Simulation summary

N on C's site next to interstitial F in 4H-SiC [P63mc] (4H polytype, charge +1, spin 1/2, on the quasi-cubic site of C, about Cs symmetry, nucleus: C with 4 Si at 1.88 to 1.92 Å, 3.12 Å from the atom with the most spin, mean of 2 alike) was studied in DD-PBE0 on HSE06 geometries (remark: this charge is never the stable one), where its ¹³C Fermi contact term a equals 3.25 MHz, its ¹³C anisotropic hyperfine parameter b (A∥ = a + 2b) equals 1.62 MHz and its Voronoi spin population of the atom equals 0.012 electrons.
The O–vacancy pair in C [Fd3̄m, no. 227] (charge 0, spin 1, about C3v symmetry, nucleus: C with 4 C at 1.53 to 1.55 Å, 2.44 Å from the atom with the most spin, mean of 3 alike) was studied in HSE06, where its ¹³C Fermi contact term a equals 13.4 MHz, its ¹³C anisotropic hyperfine parameter b (A∥ = a + 2b) equals 1.80 MHz, its Voronoi spin population of the atom equals 0.027 electrons, its Ns↑ − Ns↓ in the atom's PAW sphere equals 0.004 electrons and its p-projected spin magnetization within the atom's PAW sphere equals 0.017 electrons.